Computed values

Q: What does DFT-HSE06 give for TlInSi₂Se₆ in Fdd2, No. 43?
A: The calculated minimum direct band gap is 2.72 eV.